According to HSE06@PBE, Ca2NI in R-3m has a calculated minimum direct energy gap of 3.574 eV.

At the r2SCAN level, a 2D sheet of Mo<sub>2</sub>WSe<sub>3</sub>Te<sub>3</sub> (remark: doubtful) shows an electron affinity of 4.4 eV.

In the lab, Bi (phase not stated) shows a mean surface energy of 0.55 J/m² (523 K). According to PET-OMat-S (machine-learned potential), the rhombohedral bismuth (11-20) surface (film thickness 9.2 Å) has a specific surface energy of 0.3 J/m2.

According to r2SCAN, tin incorporated on the arsenic sublattice in Ru<sub>4</sub>AsP in P4mm (1-in-4 replacement) has an electronic DOS in a window of about ±0.4 eV centered on the Fermi energy of 0.933 states/eV per atom.

According to PBEsol, the CsCl-type SiRu (110) surface (film thickness 10.3 Å) has a vacuum work function of 5.0 eV.

At the LDA level, a 2D sheet of ZrTaS<sub>2</sub>Se<sub>2</sub> in Pm (1 ML) (remark: doubtful) shows an electronic DOS in a window of about ±0.2 eV centered on the Fermi energy of 0.421 states/eV per atom.

According to PBE, a neutral Li interstitial in alpha-quartz SiO2 in P3121 (27-atom cell, O-rich) (remark: doubtful: it includes the strain energy of another functional's geometry) has an E<sub>f</sub> of 1.5 eV.

According to PBE, silicon incorporated on the nitrogen sublattice (site 2 of 6) in InAlN<sub>2</sub> in Cm (1-in-18 replacement) has a net μ<sub>spin</sub> per cell of 1.059 Bohr magnetons and a maximum local spin moment of 0.198 Bohr magnetons.

At the HSE06 level, a slab cut parallel to the (100) plane of YScN<sub>2</sub> (~8 Å slab cut parallel to {110} of the cubic parent structure, with La occupying the outermost Y sites) shows an electron affinity of 2.3 eV.

According to PBE+D3(BJ), Cu<sub>2</sub>ClI in Pmc2<sub>1</sub> has an effective mass of electrons of 0.16 m₀.

According to PBEsol, the (110) surface of MnFe2Ni3 in Pmmm (4.0 Å film) has a magnetization M of 1.9 μ_B/atom.

At the PBE level, sodium incorporated on the zirconium sublattice in ZrTa<sub>4</sub>C<sub>5</sub> in R-3m (1-in-4 replacement) shows a lattice parameter a of 3.190 Å, a c-axis lattice parameter of 39.30 Å, a mean distance between the dopant and its 6 nearest neighbours of 2.386 Å and a volumetric strain based on volume per atom of 0.127 %.

At the PBE level, a (010) film of TiSi2 (about 8 Å thick) shows a vacuum work function of 4.5 eV.

In the lab, In (I4/mmm) shows a mean surface energy of 0.6 J/m². At the LDA level, the face-centered cubic indium (311) surface (film thickness 9.7 Å) shows a specific surface energy of 0.5 J/m2.

In the lab, unstrained Si (diamond, Fd-3m) shows a band gap of 1.14 eV. At the revPBE level, Si in R-3m (under +1% of biaxial strain in the (111) plane) (remark: doubtful: the k-points may have missed a band edge, or a crossing of bands) shows a calculated maximum gap around the Fermi energy of 0.664 eV and a calculated ε(lowest unoccupied) − ε(highest occupied) of 0.664 eV.

When HfO2 (amorphous) is measured, the band gap is 5.7 eV (electron energy loss spectroscopy). According to HSE06@PBE, HfO2 in Pca21 has a calculated band-gap energy of 6.3 eV.

At the PBE level, a neutral missing oxygen atom (next to 1 Hf and 1 Zr) in Hf<sub>3</sub>ZrO<sub>8</sub> in I-42m (24-atom simulation cell, with respect to the elemental phases) shows an E<sub>f</sub> of 5.9 eV.

According to PBE+D3(BJ), a sheet of ZrTiN2I2 in Pmm2 (1 layer) (remark: doubtful) has an electron affinity of 5.0 eV.

At the r2SCAN level, the TiMoGe<sub>2</sub>Si<sub>2</sub> (100) surface in C2 (film thickness 6.3 Å) shows an electronic DOS in a window of about ±0.2 eV centered on the Fermi energy of 0.597 states/eV per atom.

According to BLYP, the Li<sub>2</sub>BiNbO<sub>6</sub> (11-20) surface in R-3 (film thickness 5.3 Å) has an electron affinity of 5.5 eV.

According to r²SCAN+D3(BJ), AlGa<sub>3</sub>C<sub>2</sub>O<sub>2</sub> in Pm (remark: doubtful: it includes the strain energy of another functional's geometry) has a Ga<sub>2</sub>CO–Al<sub>2</sub>CO mixing energy (R3m endmembers as reference) of -34.14 meV per atom.

At the RPBE level, the TiNbRu<sub>2</sub> (110) surface in P4/mmm (film thickness 4.3 Å) shows an electronic DOS in a window of about ±0.2 eV centered on the Fermi energy of 0.828 states/eV per atom.

According to PBE, PtNi3Si8 in P4/mmm has a lattice parameter a of 3.936 Å and a c-axis lattice parameter of 10.97 Å.

According to PBEsol, HfZrB<sub>4</sub> in Immm (remark: doubtful: it includes the strain energy of another functional's geometry) has a HfB<sub>2</sub>–ZrB<sub>2</sub> mixing energy (P6/mmm endmembers as reference) of -0.165 meV per atom.